Computed values

Ti5C4N (Immm) by r2SCAN meta-GGA -> (ρλ)_max (worst transport axis) 20.0 ×10⁻¹⁶ Ω m²
Ta-Ni-Sn compound Ta2Ni9Sn (P4/mmm, No. 123) by r2SCAN meta-GGA -> (ρλ)_max (worst transport axis) 91.8 ×10⁻¹⁶ Ω m², transport spin polarisation 21 %
Ta5Ga2Ge (tantalum gallium germanide) (I4/mcm, No. 140) by r2SCAN meta-GGA -> (ρλ)_max (worst transport axis) 22.8 ×10⁻¹⁶ Ω m²
EuYNi2Ge4 (europium yttrium nickel germanide) (Amm2, No. 38) by r2SCAN meta-GGA -> (ρλ)_max (worst transport axis) 25.1 ×10⁻¹⁶ Ω m²